alpha-elemental magnesium, at a pressure of 6 GPa
functional: RPBE
resistivity times mean free path, ρλ (in the basal plane): 10.43 10⁻¹⁶ Ω m²
resistivity times mean free path, ρλ (along c): 9.235 10⁻¹⁶ Ω m²